Calculated properties

r²SCAN predicts that an O atom (bonded to 2 Ga and 1 Zn at 1.84 to 2.07 Å) in amorphous oxide with a metal composition of In:Ga:Zn = 2:3:1 (defect-free, melt-quenched sample 7) (remark: such values missed their lab check; a learned potential made the glass) has a ¹⁷O quadrupolar coupling constant C_Q of 5.87 MHz and an asymmetry η$_Q$ of the quadrupole coupling tensor of 0.49.
r²SCAN gives an O atom (bonded to 1 In and 2 Ga; 2.70 Å from the defect) at interstitial H (charge -1; as H on metal; nearest metals In at 1.8 Å, Ga at 2.9 Å, Ga at 3.0 Å, Ga at 3.2 Å and Ga at 3.3 Å) in amorphous In-Ga oxide (In:Ga = 1:1) (remark: such values missed their lab check; a learned potential made the glass; usually not the lowest form at this charge) a ¹⁷O quadrupolar coupling constant C_Q of 5.14 MHz and an asymmetry η$_Q$ of the quadrupole coupling tensor of 0.37.
HSE06 on r2SCAN geometries predicts that an O atom (neighbours Zn at 1.93 Å (which has 4 O), Zn at 1.94 Å (4 O), Zn at 1.96 Å (4 O), Zn at 2.05 Å (5 O); 2.56 Å from the defect) at an O vacancy (charge 0; the missing O was bonded to 1 Ga and 3 Zn; nearest metals Ga at 1.4 Å, Zn at 1.6 Å, Zn at 2.2 Å, Zn at 2.3 Å and Zn at 3.2 Å) in amorphous gallium zinc oxide with an atomic Ga:Zn ratio of 1:2 (remark: such values missed their lab check; a learned potential made the glass) has a ¹⁷O quadrupolar coupling constant C_Q of -1.52 MHz and an asymmetry η$_Q$ of the quadrupole coupling tensor of 0.61.
r²SCAN predicts that an O atom (bonded to 1 In, 2 Ga and 1 Zn; 3.37 Å from the defect) at an O vacancy (charge +2; the missing O was bonded to 2 Ga and 1 Zn; nearest metals Ga at 2.0 Å, Ga at 2.3 Å, Ga at 2.6 Å, Zn at 2.7 Å and In at 3.4 Å) in amorphous In-Ga-Zn oxide (In:Ga:Zn = 1:4:1) (remark: such values missed their lab check; a learned potential made the glass; includes a lasting rearrangement of the glass) has a ¹⁷O quadrupolar coupling constant C_Q of -2.11 MHz and an asymmetry η$_Q$ of the quadrupole coupling tensor of 0.52.
HSE06 on r2SCAN geometries gives an O atom (bonded to 3 In and 1 Ga; 3.98 Å from the defect) at interstitial H (charge -1; as H on metal; nearest metals Ga at 1.6 Å, In at 2.1 Å, Ga at 3.0 Å, Ga at 3.0 Å and Ga at 3.3 Å) in amorphous In-Ga oxide (In:Ga = 1:5) (remark: such values missed their lab check; a learned potential made the glass; usually not the lowest form at this charge) a ¹⁷O quadrupolar coupling constant C_Q of -3.89 MHz.
HSE06 on r2SCAN geometries gives an O atom (bonded to 3 Ga; 3.10 Å from the defect) at an O vacancy holding two H (charge +2; as one H on metal and a hydroxyl; the missing O was bonded to 3 Ga; nearest metals Ga at 1.6 Å, Ga at 2.6 Å, Ga at 3.0 Å, Ga at 3.3 Å and Ga at 3.3 Å) in amorphous gallium zinc oxide with an atomic Ga:Zn ratio of 5:1 (remark: such values missed their lab check; a learned potential made the glass) a ¹⁷O quadrupolar coupling constant C_Q of 6.17 MHz.
LAK on r2SCAN geometries predicts that an O atom (bonded to 2 Ga and 1 Zn; 3.15 Å from the defect) at interstitial H (charge -1; as H on metal; nearest metals Ga at 1.6 Å, Zn at 1.8 Å, Zn at 3.0 Å, Ga at 3.4 Å and Ga at 3.4 Å) in amorphous gallium zinc oxide with an atomic Ga:Zn ratio of 2:1 (remark: such values missed their lab check; a learned potential made the glass; usually not the lowest form at this charge) has a ¹⁷O quadrupolar coupling constant C_Q of 3.65 MHz.
r²SCAN predicts that an O atom (bonded to 3 In and 1 Ga at 2.11 to 2.22 Å) in amorphous In-Ga-Zn oxide (In:Ga:Zn = 3:2:1) (defect-free, quenched sample 3) (remark: such values missed their lab check; a learned potential made the glass) has a ¹⁷O quadrupolar coupling constant C_Q of 2.06 MHz and an asymmetry η$_Q$ of the quadrupole coupling tensor of 0.12.